Calculations on RbBiSTe (space group R3m) with DFT (r2SCAN) (remark: without LO-TO splitting) yield a highest zone-center phonon of 206 cm⁻¹.